Computed values

LDA run on Ra3Sr3S2O4 [P-1] (remark: doubtful: it includes the strain energy of another functional's geometry) finished: RaSrS2–RaSrO2 mixing energy (R-3m endmembers as reference) = 104.9 meV/atom